DFT results

Within r²SCAN+rVV10, rhombohedral K3PuS8Y3 [R-3m, rhombohedral] is found to have an average K Bader charge of 0.82 e, an average Y Bader charge of 2.04 e, an average Pu Bader charge of 1.97 e and an average S Bader charge of -1.32 e.